Formula & Space group & System & Functional & Remark & Result \\
\hline
ordered In0.5Ga0.5S & - & nanosheet, two monolayers in the same orientation, sulfur above gallium & PBE+D3 & doubtful & electron affinity 4.27 eV \\
TaSiC2 & P63mc & - & PET-OMAD-S (machine-learned potential) & - & shear modulus (Hill average) 87.20 GPa; Young's modulus (Hill average) 228.8 GPa; elastic constant C11 346.9 GPa; elastic constant C12 111.2 GPa; elastic constant C13 129.7 GPa; elastic constant C33 396.0 GPa \\
SnSSe & - & nanosheet, two monolayers in the same orientation, sulfur above selenium & HSE03 & doubtful & electron affinity 4.98 eV \\
EuIn2SiGe & P4mm & 1 + 1 superlattice & PET-OMat-S (machine-learned potential) & - & elastic constant C11 65.07 GPa; elastic constant C12 22.53 GPa; elastic constant C13 20.91 GPa; elastic constant C33 51.75 GPa; elastic constant C44 -6.02 GPa; highest zone-centre vibration of the computed cell 213.5 cm⁻¹ \\
zirconium niobium nitride (ZrNbN2) & C2/m & - & PET-OMAD-S (machine-learned potential) & - & bulk modulus 262 GPa \\
In3As2P & P3m1 & - & PET-OMAD-S (machine-learned potential) & - & formation energy -0.19 eV per atom \\
yttrium lutetium oxide (YLuO3) & P3m1 & 3:3 superlattice & mBJ & - & mean electron effective mass 1.21 electron masses \\
InScB2O6 & R-3 & 1:1 superlattice & MACE-MPA-0 (machine-learned potential) & - & volume 10.6 Å³ per atom \\